First-principles data

Task: estimate the vdW-DF-C09 result for VSnO4 (space group Cmmm, No. 65).
Answer: magnetization M 0.2 μB per atom

Task: estimate the PBE result for a Fe2NiNO(110) slab (space group I4mm, No. 107) (7.9 Å slab).
Answer: magnetization M 1.5 μB per atom

Q: What does PBEsol give for a CrFe4(100) slab (space group C2/m, No. 12) (17.2 Å slab)?
A: The magnetization M is 1.7 μB per atom.

Task: estimate the LDA result for a Heusler MnNi2Ge(110) slab (space group Fm-3m, No. 225) (4.0 Å slab).
Answer: magnetization M 1.2 μB per atom

Task: estimate the PBEsol result for VGaO3 (space group R-3, No. 148).
Answer: magnetization M 0.4 μB per atom

Task: estimate the r²SCAN result for a CoFe(11-20) slab (space group P-6m2, No. 187) (8.7 Å slab).
Answer: magnetization M 2.4 μB per atom

Q: What does HSEsol give for a ramsdellite MnO2(100) slab (18.1 Å slab) (remark: not the ground state)?
A: The magnetization M is 1.0 μB per atom.

Task: estimate the LDA result for MnInV2O8 (space group C2/m, No. 12).
Answer: magnetization M 0.3 μB per atom

Q: What does PBE give for a (100) thin film of CrO2 (≈9 Å thick, O → Se substitution at the outermost O sites)?
A: The magnetization M is 0.7 μB per atom.

Q: What does AM05 give for Fe3NiSb7As (space group Pm, No. 6)?
A: The magnetization M is 0.1 μB per atom.

Task: estimate the PBE result for a (11-20) thin film of NaCrSe2 (roughly 8 angstroms thick, using the ordered phase's crystallographic axes, outermost sodium atoms replaced by copper).
Answer: magnetization M 0.8 μB per atom

Task: estimate the PBE result for an ultrathin sheet of MnFeSe2 (space group P-4m2, No. 115) (2 layers thick).
Answer: magnetization M 0.8 μB per atom

Task: estimate the rev-vdW-DF2 result for a sheet of HfVTe4 (space group P2/m) (1 layer).
Answer: magnetization M 0.2 μB per atom

Q: What does PBE give for the (100) surface of LaMnSi (space group P4/nmm) (8.0 Å film)?
A: The magnetization M is 0.6 μB per atom.

Q: What does PBE give for a Cu3Au-type PtNi3(111) slab (4.2 Å slab) (remark: doubtful)?
A: The magnetization M is 0.7 μB per atom.

Q: What does PBE give for the (100) surface of YTiSi (space group P4/nmm) (8.1 Å film) (remark: doubtful)?
A: The magnetization M is 0.3 μB per atom.

Q: What does RPBE give for CrAu4 (space group I4/m, No. 87)?
A: The magnetization M is 0.8 μB per atom.

Task: estimate the WC result for TiNbCoRu (space group Imma, No. 74).
Answer: magnetization M 0.4 μB per atom

Task: estimate the PBEsol result for a GdSb(001) slab (space group Fm-3m, No. 225) (15.3 Å slab).
Answer: magnetization M 3.5 μB per atom

Task: estimate the PBE+D3(BJ) result for an ultrathin sheet of VSnS4 (space group P2/m, No. 10) (1-layer).
Answer: magnetization M 0.1 μB per atom

Task: estimate the r²SCAN result for a Co(001) slab (space group Fm-3m, No. 225) (19.1 Å slab).
Answer: magnetization M 1.8 μB per atom

Q: What does PBEsol give for a MnFe6(100) slab (space group C2/m, No. 12) (13.3 Å slab)?
A: The magnetization M is 2.2 μB per atom.

Q: What does PBE give for TaVTe4Se4 (space group P2)?
A: The magnetization M is 0.0 μB per atom.

Task: estimate the PBE+D3(BJ) result for an ultrathin sheet of SnNbVS6 (space group Cm, No. 8) (1-layer).
Answer: magnetization M 0.1 μB per atom

Task: estimate the LDA result for an ultrathin sheet of ZrVSe2Te2 (space group Pm, No. 6) (2 layers thick).
Answer: magnetization M 0.2 μB per atom

Q: What does RPBE give for SrPbRu2O6 (space group I-42m)?
A: The magnetization M is 0.3 μB per atom.

Task: estimate the WC result for a fcc Ni(111) slab (4.1 Å slab).
Answer: magnetization M 0.7 μB per atom

Task: estimate the LDA result for RuCo2 (space group C2/m, No. 12).
Answer: magnetization M 0.8 μB per atom

Q: What does PBE give for a L10 MnGa(101) slab (6.5 Å slab)?
A: The magnetization M is 1.4 μB per atom.

Task: estimate the PBEsol result for a (001) thin film of RhCo2 (~12 Å thick ({110} of the parent cubic lattice), outermost Co replaced by Pt).
Answer: magnetization M 0.9 μB per atom

Task: estimate the LDA result for TaNbWVO8 (space group Pm, No. 6).
Answer: magnetization M 0.1 μB per atom

Q: What does PBEsol give for a (001) film of NbC (about 9 Å thick, with Cr for the outermost Nb)?
A: The magnetization M is 0.4 μB per atom.